Q: What does optB88-vdW//rev-vdW-DF2 give for the reaction CoH(PF3)2* → CoH(PF3)* + PF3* on Co/Si-terminated CoSi(100) (remark: this method puts whole depositions too far uphill)?
A: The ΔE of reaction with adsorbates at infinite separation is -0.28 eV.